Computed values

- HfMoS₃Te (P3m1, no. 156): rVV10 density of states within about 0.2 eV of the Fermi level 0.650 states/eV per atom, shear modulus (Hill average) 12.73 GPa, Young's modulus (Hill average) 34.71 GPa, elastic constant C11 86.22 GPa, elastic constant C12 60.99 GPa, elastic constant C13 15.00 GPa
- TiTaCu (P4/nmm), at 3 GPa: HSE06 computed band gap 0.00 eV